Simulation summary

| crystal | space group | method | density [g/cm³] | energy above competing phases [meV/atom] | cohesive energy [eV/atom] | experiment |
|---|---|---|---|---|---|---|
| Be$_{4}$TeO$_{7}$ | F-43m | DFT (r2SCAN) | 4.20 | -62 | 5.47 | density = 4.2 g/cm³ (cubic, powder, measured density) |